Computed values

Task: estimate the PBEsol on HSE06 geometries result for a nearest-neighbor Ti(Mg)–V(Mg) pair in cubic MgO (Fm-3m, #225) (charge +2, spin 1, about C2v symmetry, nucleus: O with 5 Mg at 2.04 to 2.07 Å, 3.03 Å from the atom with the most spin, mean of 2 alike) (remark: HSE06, which gave the structure, may spread the hole too far).
Answer: ¹⁷O isotropic hyperfine coupling constant -4.27 MHz, ¹⁷O dipolar hyperfine coupling T (A∥ = a_iso + 2T) -10.5 MHz, electric quadrupole interaction constant eQV_zz/h of O-17 -1.69 MHz and Voronoi spin population of the atom 0.165 electrons

Task: estimate the RPBE + transition-state theory with r²SCAN vibrations result for tetragonal WSi2 (I4/mmm, #139) (stoichiometric crystal) (remark: the same calculation in r2SCAN missed its lab check on diffusion in compounds; a lower path may exist; may not be converged with the cell's size).
Answer: Ea(W, ∥ c, 300 °C) for net transport, non-tracer 7.90 eV, lg D of W parallel to c at 100 °C, mass-transport diffusivity rather than tracer diffusivity, D in cm² s⁻¹ -104.7, lg D of W parallel to c at 300 °C, mass-transport diffusivity rather than tracer diffusivity, D in cm² s⁻¹ -67.4 and lg D of W parallel to c at 400 °C, mass-transport diffusivity rather than tracer diffusivity, D in cm² s⁻¹ -57.1

Task: estimate the HSE06 + transition-state theory with r²SCAN prefactors result for an O vacancy in amorphous In-Ga-Zn oxide (In:Ga:Zn = 1:4:1) (174-atom sample no. 5) (remark: a learned potential made the glass; not checked against measurements).
Answer: log10 of the diffusion prefactor in cm²/s (charge +2, 100 to 400 °C) -1.0

Task: estimate the r²SCAN with half a core hole result for an O atom (neighbours Ga at 1.82 Å (which has 4 O), Ga at 1.97 Å (5 O), Ga at 2.11 Å (5 O), Ga at 2.24 Å (5 O)) in non-crystalline Ga-Zn oxide of metal composition Ga:Zn = 2:1 (defect-free, quenched sample 5, 1 eV broadening, energy scale calibrated to ZnO's measured peak) (remark: such values missed their lab check; a learned potential made the glass).
Answer: photon energy at which the O K-edge absorption cross section first reaches 0.25 Mb 532.37 eV, center of mass of the O K-edge XAS spectrum between 528 and 548 eV 539.38 eV, position of the 1st of 2 absorption peaks at the O K edge 535.3 eV and O K-edge absorption peak energy (2nd of 2 peaks) 540.0 eV